Within HSE06-D3(BJ)//r²SCAN+rVV10 with a CCSD(T) cluster correction, the etch step (*CH2)SiF3 + HF(g) + NH3(g) → *CH3 + NH3(g) + SiF4(g) (HF breaking the last Si-C back bond, with NH3 as the proton's relay) on hydroxylated α-cristobalite SiO2(101) (4.9 OH/nm², single silanols) (periodic slab with a lateral area of 1.63 nm²) (remark: not checked against measurements; a proton is already shared or passed in the adsorbed state) is found to have a total adsorption energy of the two co-adsorbed reactants (negative for exothermic adsorption) of -1.40 eV.